Calculated properties

CaV2(PO4)3 (space group #5) by r²SCAN+U => dE_g/dP -7.4 meV/GPa, calculated derivative of the band gap with respect to ln V 1.04 eV, calculated direct-gap volume deformation potential aV 1.01 eV, slope of ln(magnetic moment) vs. ln(volume) 0.26, hydrostatic bulk modulus 140 GPa
C6H6CrN4S2 (space group #19) by r²SCAN+rVV10 => dE_g/dP -140 meV/GPa, calculated derivative of the band gap with respect to ln V 1.86 eV, calculated direct-gap volume deformation potential aV 1.83 eV, slope of ln(magnetic moment) vs. ln(volume) 0.06, hydrostatic bulk modulus 13.3 GPa